At the PBEsol+D3(BJ) level, Ag1 As2 La2 O1 [C2/m] (remark: doubtful: it includes the strain energy of another functional's geometry) shows a heat of formation of -1.72 eV atom⁻¹.
According to RPA@r²SCAN, MgGeO3 ilmenite has a heat of formation of -2.41 eV atom⁻¹. In the lab, MgGeO3 (phase not stated) shows a formation enthalpy of -1208.3 kJ/mol (298 K).
At the r²SCAN level, Sr2ZnSeO6 [Fm-3m] shows a heat of formation of -2.04 eV atom⁻¹.
At the HSE06 level, HfTi4C5 [C2/m] (remark: doubtful: it includes the strain energy of another functional's geometry) shows a heat of formation of -0.99 eV atom⁻¹.
At the GGA-PBEsol level, AgZn2AlS4 [I-42m] shows a heat of formation of -0.78 eV atom⁻¹.
At the SevenNet-l3i5 (machine-learned potential) level, HoAsO4 [I41/amd] shows a heat of formation of -2.39 eV atom⁻¹.
According to vdW-DF3-opt2, gold tin antimonide (AuSnSb2) [Cmmm] (remark: doubtful: it includes the strain energy of another functional's geometry) has a heat of formation of -0.02 eV atom⁻¹.
According to r²SCAN, Heusler MnRu2Ga (remark: not the ground state) has a heat of formation of -0.34 eV atom⁻¹.
At the vdW-DF-C09 level, PtCu3Zn intermetallic [C2/m] shows a heat of formation of -0.18 eV atom⁻¹.
According to GGA-PBEsol, ordered Zr2.5Ti0.5TaN [I4/mmm] has a heat of formation of -0.72 eV atom⁻¹.
At the PET-MAD-S 1.6 (machine-learned potential) level, As3 Ba8 H4 Sb1 [I4mm] shows a heat of formation of -1.09 eV atom⁻¹.
At the HSE06 level, Ag3 As1 S4 [I-42m] shows a heat of formation of -0.17 eV atom⁻¹.